DFT results

With rev-vdW-DF2, we obtain for the band of the Si-Sn stretch of SnH3 bonded to Si (mixed with the motion of the slab's own bonds; one mode per cell) at the reacting site after the step SnH4(g) → SnH3* + H* (at the two atoms of one dimer (bare Si and bare Si)) on clean (2 × 1) Si(001) surface (2.4 nm² per periodic cell) (remark: the product may have lower forms) a mean length of the bonds involved in the stretch of 2.587 angstrom.
With GGA-PBEsol, we obtain for the band of the Si-Cl stretch of Cl bonded to Si (mixed with the motion of the slab's own bonds; 4 modes per cell) on Si0.5Ge0.5(100)-(2×1) at 1 ML Cl coverage (one Cl on each dimer atom) (1.2 nm² per periodic cell) (remark: one random arrangement of the alloy) a mean length of the bonds involved in the stretch of 2.050 angstrom.
Calculations on the band of the N-H stretch of weakly hydrogen-bonded NH bonded to two Si (one mode per cell) at the reacting site after the step N-H* + SiH2I2 → N-SiH2I* + HI on (0001) surface of β-Si3N4 bearing 6.0 NH2 and 6.0 NH per square nanometer (1.5 nm² per periodic cell) with r2SCAN+rVV10 (remark: the product may have lower forms) yield a mean length of the bonds involved in the stretch of 1.016 angstrom, a Cartesian spring constant between the bonded atoms along the internuclear axis of 39.9 eV/Å² and a dHB(H···N) of 2.48 angstrom.
Calculations on the band of the O-H stretch of OH bonded to two Hf (one mode per cell) at the reacting site before the step O-HfCl3* + H2O → O-HfCl2(OH)* + HCl (earlier: HfCl4 binds at O-H and loses Cl as HCl) on hydroxyl-terminated monoclinic HfO2(-111) with 2.3 terminal and 2.3 bridged OH per nm² (1.3 nm² per periodic cell) with GGA-PBEsol yield a mean length of the bonds involved in the stretch of 0.974 angstrom.
With r2SCAN+rVV10, we obtain for the band of the symmetric C-H stretch of CH2 bonded to C and N (2 modes per cell) at the reacting site after the step O-H* + Hf(NEtMe)4 → O-Hf(NEtMe)3* + HNEtMe on (OH + H)/Ge(100)-(2×1) with one pair on every dimer and all pairs oriented alike along the row (1.3 nm² per periodic cell) (remark: the product may have lower forms) a mean length of the bonds involved in the stretch of 1.104 angstrom and a Cartesian spring constant between the bonded atoms along the internuclear axis of 26.5 eV/Å².
Calculations on the band of the Hf-Cl stretch of Cl bonded to Hf (mixed with the torsion of OH bonded to Si; one mode per cell) at the reacting site before the step O-H* + O-HfCl3* → (O)2HfCl2* + HCl (earlier: HfCl4 binds at O-H and loses Cl as HCl) on amorphous SiO2 with 4.1 OH per nm² (1.5 nm² cell) with GGA-PBEsol (remark: one small patch, and a learned potential made the glass) yield a mean length of the bonds involved in the stretch of 2.298 angstrom.
With GGA-PBEsol, we obtain for the band of the Si-H stretch of SiH bonded to three C (one mode per cell) at the reacting site before the step Cl* + H* → HCl(g) (at two neighbouring top atoms (Si-Cl and Si-H)) on (0001)-oriented 4H-SiC with hydrogen surface termination outside the reaction site (1.0 nm² per periodic cell) a mean length of the bonds involved in the stretch of 1.502 angstrom.
Calculations on the band of the symmetric Hf-Cl stretch of Cl bonded to Hf (one mode per cell) at the reacting site after the step O-H* + HfCl4 → O-HfCl3* + HCl on hydroxylated cubic bixbyite In2O3(111) at a bridging OH coverage of 3.4 per nm² (1.8 nm² per periodic cell) with GGA-PBEsol (remark: the product may have lower forms) yield a mean length of the bonds involved in the stretch of 2.404 angstrom.
With rev-vdW-DF2, we obtain for the band of the antisymmetric N-H stretch of hydrogen-bonded NH3 bonded to Al (3 modes per cell) on AlN(0001), with NH2 on three in four of the top Al atoms and NH3 on the rest (1.0 nm² cell) (remark: the slab has an unscreened polarization field) a mean length of the bonds involved in the stretch of 1.036 angstrom.
Calculations on the band of the C-N stretch of NH bonded to C and Ru (mixed with the bend of CH bonded to two C and Ru; one mode per cell) at the reacting site after the step aniline → NHPh* + H* (aniline dissociates at a bond to H) on adsorbate-free Ru(0001) (1.0 nm² per periodic cell) with rev-vdW-DF2 (remark: the product may have lower forms) yield a mean length of the bonds involved in the stretch of 1.369 angstrom.
Calculations on the band of the Ga-O stretch of OH bonded to Ga (the higher in wavenumber of 2 such; one mode per cell) on amorphous InGaZnO4 slab bearing 6.9 OH per square nanometer of surface (1.2 nm² per periodic cell) with rev-vdW-DF2 (remark: one small patch, and a learned potential made the glass) yield a mean length of the bonds involved in the stretch of 1.807 angstrom.
Calculations on the band of the symmetric Si-C stretch of CH3 bonded to Si (mixed with the skeletal bend at Al bonded to six O; one mode per cell) at the reacting site after the step O-H* + SiMe3Cl → O-SiMe3* + HCl on hydroxyl-terminated α-Al2O3(0001) (15.3 μ-OH/nm²) (1.4 nm² per periodic cell) with GGA-PBEsol (remark: the product may have lower forms) yield a mean length of the bonds involved in the stretch of 1.887 angstrom.